Formula	Case	Functional	Remark	Result
an isolated pair of neutral Rb and Ba atoms	lowest electronic state found, relative to the separate atoms	scalar-relativistic PBE0	not checked against measurements	interatomic potential at 2.4 Å 3.503 eV; interatomic potential at 2.6 Å 2.124 eV; interatomic potential at 2.8 Å 1.355 eV; interatomic potential at 3 Å 0.886 eV; interatomic potential at 3.25 Å 0.513 eV; interatomic potential at 3.5 Å 0.287 eV
isolated neutral Na–Xe atom pair	most stable electronic state found, E = 0 for the dissociated atoms	scalar-relativistic MP2	not checked against measurements	interatomic potential at 0.2 Å 10464.0 eV; interatomic potential at 0.25 Å 6456.3 eV; interatomic potential at 0.3 Å 4298.8 eV; interatomic potential at 0.4 Å 2131.8 eV; interatomic potential at 0.45 Å 1544.1 eV; interatomic potential at 0.5 Å 1146.5 eV
isolated neutral He–Sb atom pair	most stable electronic state found, E = 0 for the dissociated atoms	scalar-relativistic CCSD(T)	not checked against measurements	interatomic potential at 0.8 Å 58.31 eV; interatomic potential at 0.9 Å 37.12 eV; interatomic potential at 1 Å 23.84 eV; interatomic potential at 1.1 Å 15.57 eV; interatomic potential at 1.2 Å 10.41 eV; interatomic potential at 1.3 Å 7.196 eV
isolated neutral Ca–Tl atom pair	most stable electronic state found, E = 0 for the dissociated atoms	scalar-relativistic Hartree-Fock	not checked against measurements; lacks spin-orbit coupling, which matters here	interatomic potential at 1 Å 187.0 eV; interatomic potential at 1.1 Å 126.5 eV; interatomic potential at 1.2 Å 87.29 eV; interatomic potential at 1.3 Å 60.99 eV; interatomic potential at 1.4 Å 43.11 eV; interatomic potential at 1.5 Å 30.75 eV